DFT results

compound & space group & functional & result \\
\hline
C$_8$H$_8$INO & P2$_1$/c, No. 14 & r2SCAN+rVV10 & unsigned quadrupole coupling constant (QCC) of N 3.12 MHz; highest NQR transition frequency for N 2.71 MHz; I-site V$_{zz}$ 107 ×10²¹ V/m²; EFG asymmetry parameter η at the I site 0.09; unsigned quadrupole coupling constant (QCC) of I 1783 MHz; highest NQR transition frequency for I 534 MHz \\
Zr$_5$Ge$_3$B & P6$_3$/mcm, No. 193 & r2SCAN & unsigned quadrupole coupling constant (QCC) of B 0.570 MHz; highest NQR transition frequency for B 0.285 MHz \\
NbRuGa & P63/mmc & r2SCAN & unsigned quadrupole coupling constant (QCC) of Ru 40.7 MHz; highest NQR transition frequency for Ru 12.2 MHz; Ga-site V$_{zz}$ 3.11 ×10²¹ V/m²; EFG asymmetry parameter η at the Ga site 0.00; unsigned quadrupole coupling constant (QCC) of Ga 12.9 MHz; highest NQR transition frequency for Ga 6.44 MHz \\
Th$_2$RuB$_{10}$ & Pbam, No. 55 & r2SCAN & unsigned quadrupole coupling constant (QCC) of Ru 21.0 MHz; highest NQR transition frequency for Ru 6.24 MHz \\